First-principles data

We ran MGGAC on Pb3Hf2O7 in I4/mmm (on the lattice of Ba3Hf2O7) and found that its calculated minimum vertical band gap is 2.409 eV.
We ran DFT (r2SCAN) on K$_2$PdPt$_2$Te$_4$ in Fmmm and found that its average volume per atom is 31.6 Å^3/atom.
When SrNiAu$_2$ in R3m is calculated with DFT (LDA), the D(E) averaged from about 0.2 eV below to about 0.2 eV above E$_F$ is 0.545 states/eV per atom and the average band velocity magnitude at E$_F$ is 5.103 10⁵ m/s.
When LuTaN2 in P63/mmc is calculated with HISS, the lowest optical-branch frequency at the BZ center (negative for an imaginary mode) is 91.54 1/cm.